Computed values

Task: estimate the DFT-HSE06 result for K2PbO3 (potassium lead oxide) (space group No. 36).
Answer: total (electronic + ionic) dielectric constant 9

Task: estimate the DFT-PBEsol result for K2SiF6 (space group No. 164).
Answer: total (electronic + ionic) dielectric constant 8